First-principles data

| Compound | Space group | Case | Theory | Remark | ΔE$_{f}$ [eV] |
|---|---|---|---|---|---|
| Mg$_{3}$Y$_{2}$Cu | R$\bar{3}$m | neutral vacancy on the Cu sublattice (VCu), 24-atom cell, chemical potentials of the pure elements | LDA+SOC | doubtful: it includes the strain energy of another functional's geometry | 0.83 |
| SnZrCl$_{6}$ | R$\bar{3}$ | neutral Sn-on-Zr antisite defect (SnZr), 32-atom cell, chemical potentials of the pure elements | DFT-PBEsol | - | 4.45 |
| Na$_{3}$Mn$_{2}$SbO$_{6}$ | C2/m | neutral vacancy on the Sb sublattice (VSb), 48-atom cell, chemical potentials of the pure elements | vdW-DF2 | doubtful: it includes the strain energy of another functional's geometry | -1.02 |
| Ba$_{4}$RhO$_{6}$ | I4/mmm | neutral vacancy on the O sublattice (VO) (next to 6 Ba), 33-atom cell, chemical potentials of the pure elements | AM05 | doubtful: it includes the strain energy of another functional's geometry | 4.32 |
| Sb$_{6}$S$_{2}$Se$_{4}$Te$_{3}$ | P1 | neutral vacancy on the Se sublattice (VSe) (site 1 of 4), 30-atom cell, chemical potentials of the pure elements | SevenNet-l3i5+D3(BJ) (machine-learned potential) | doubtful: it relaxed to a cell whose proportions differ from the given one's by over 8% | 1.34 |
| ordered In$_{0.5}$Ga$_{0.5}$Se$_{0.75}$Te$_{0.25}$ | P3m1 | neutral Ga-on-In antisite defect (GaIn) (site 1 of 4), 48-atom cell, chemical potentials of the pure elements | HSE06+D3(BJ) | doubtful: it includes the strain energy of another functional's geometry | -0.07 |
| CuCr$_{5}$Se$_{8}$ | I$\bar{4}$m2 | neutral vacancy on the Cr sublattice (VCr) (6-fold site), 28-atom cell, chemical potentials of the pure elements | DFT-HSE06 | doubtful: it includes the strain energy of another functional's geometry | 4.26 |
| La$_{5}$Ru$_{3}$Ga$_{2}$ | I2$_{1}$3 | neutral vacancy on the La sublattice (VLa) (16-fold site), 40-atom cell, chemical potentials of the pure elements | PET-OMAD-S (machine-learned potential) | - | 2.87 |
| KAlS$_{2}$ | C2/c | neutral vacancy on the S sublattice (VS), 32-atom cell, chemical potentials of the pure elements | MACE-MPA-0 (machine-learned potential) | - | 3.70 |
| Ba2MgAg7 | P-4m2 | neutral Mg-on-Ag antisite (site 4 of 5), 30-atom cell, from the pure elements | MACE-MPA-0 (machine-learned potential) | - | -0.05 |
| CaY$_{3}$Si$_{8}$ | P$\bar{4}$m2 | neutral vacancy on the Y sublattice (VY) (site 1 of 2), 24-atom cell, chemical potentials of the pure elements | BEEF-vdW | doubtful: it includes the strain energy of another functional's geometry | 2.64 |
| Ta2W3MoN6 | P3m1 | neutral Mo vacancy, 48-atom cell, from the pure elements | DFT-r2SCAN | - | 0.37 |
| Pt$_{9}$AuCu$_{2}$ | P4/mmm | neutral vacancy on the Pt sublattice (VPt) (site 1 of 4), 48-atom cell, chemical potentials of the pure elements | DFT-PBEsol | - | 0.83 |
| Ir$_{6}$CoNi | C2/m | neutral Co-on-Ir antisite defect (CoIr) (next to 1 Co, 8 Ir and 3 Ni), 32-atom cell, chemical potentials of the pure elements | DFT-r2SCAN | doubtful: it includes the strain energy of another functional's geometry | -0.03 |
| Ir2AuTe4 | Fd-3m | neutral Te vacancy, 56-atom cell, from the pure elements | GAM | - | 1.60 |
| NaLiMnS2 | P1 | neutral Li-on-Na antisite, 30-atom cell, from the pure elements | MACE-MPA-0 (machine-learned potential) | - | -0.04 |